Simulation summary

## tetragonal (P42/nmc) HfO2 with La on 12.5% of the cation sites and compensating vacancies on 3.12% of the O sites, clamped to the polar phase's (001) plane at +2% biaxial strain, in its own lowest orientation, one quasi-random Hf28La4O62 cell
r2SCAN+rVV10 results
remark: the tetragonal cell is distorted, and is tetragonal only on average
density: 9.581 g/cm3
effective polar phonon frequency: 236 1/cm

## solid Ru(thd)3, molecular crystal, space group C2/c, 4 formula units per primitive cell, hypothetical packing copied from the Sc analogue, an ordered model of a disordered crystal
rev-vdW-DF2 results
density: 1.201 g/cm3
lattice parameter (unique axis): 17.333 angstrom

## Al3Pt2 (P-3m1), disorder due to antisite defects, long-range order parameter 0.00, where 1 is ordered and 0 random
DFT-PBEsol results
remark: the lattice partly rebuilt itself on relaxing; a cell changed shape, which a film might not allow; not fully relaxed
density: 9.68 g/cm3
relative volume difference from the pristine crystal with the same number of sites (uncertain by 0.5 percentage points or more): 1.8 %

## polar orthorhombic (Pca21) ZrO2 with La on 9.38% of the cation sites and V on 9.38% of the cation sites, stress-free, one quasi-random Zr26La3V3O64 cell
r2SCAN+rVV10 results
remark: the polar phase is strongly distorted
density: 5.856 g/cm3
effective polar phonon frequency: 257 1/cm

## rhodium (Fm-3m), randomly distributed W_Rh substitutional defects, 2.9 per 100 lattice sites
DFT-PBEsol results
density: 12.9 g/cm3
relative volume difference from the pristine crystal with the same number of sites (uncertain by 0.5 percentage points or more): 0.4 %

## Tb-doped m-HfO2 (P21/c), 18.8 cat% Tb, with 4.69% compensating O vacancies, stress-free, one quasi-random Hf26Tb6O61 cell
r2SCAN+rVV10 results
density: 9.619 g/cm3
effective polar phonon frequency: 331 1/cm

## wurtzite-structure ZnO containing 16.7 at.% sodium and 16.7 at.% indium relative to total cations, stress-free, one quasi-random Zn32Na8In8O48 cell
r2SCAN+rVV10 results
density: 5.378 g/cm3

## a-Cr3Si, melt-quenched, begun with parallel moments
DFT-PBEsol results
remark: from only one cell; a learned potential made the glass
density: 6.59 g/cm3
volume change from the Pm-3n crystal with as many atoms (uncertain by 0.5 points or more): 4.6 %

## Hf0.5Zr0.5O2 (polar orthorhombic, No. 29) doped with Si and Ce on 6.25% and 6.25% of the cation sites respectively, stress-free, one quasi-random Hf14Zr14Si2Ce2O64 cell
r2SCAN+rVV10 results
density: 7.847 g/cm3
effective polar phonon frequency: 279 1/cm

## molybdenum (Im-3m), randomly distributed Mn_Mo substitutional defects, 3.0 per 100 lattice sites, begun with parallel moments
DFT-PBEsol results
density: 10.4 g/cm3
relative volume difference from the pristine crystal with the same number of sites (uncertain by 0.5 percentage points or more): -0.7 %

## a-Ti36Al24N40, melt-quenched
DFT-PBEsol results
remark: a learned potential made the glass
density: 4.01 g/cm3

## NiSi (Pnma), randomly placed W atoms on Ni sites, 3.1 per 100 lattice sites, or 6% of the Ni sites
DFT-PBEsol results
density: 6.50 g/cm3
relative volume difference from the pristine crystal with the same number of sites (uncertain by 0.5 percentage points or more): 2.2 %

## amorphous Ta45Ti30N25, melt-quenched
DFT-PBEsol results
remark: a learned potential made the glass
density: 11.5 g/cm3